DFT results

compound & symmetry & system & theory & quadrupole coupling eQVzz/h of ⁶⁹Ga [MHz] & net spin on the atom (in its Voronoi cell) [electrons] \\
\hline
wurtzite gallium nitride & P6$_{3}$mc, hexagonal & Zn-Zn pair (ZnGa–ZnGa), charge -1, spin 1/2, about Cs symmetry, nucleus: Ga with 4 N at 1.92 to 1.95 Å, 1.92 Å from the atom with the most spin & DD-PBE0 on HSE06 geometries & -6.07 & -0.004 \\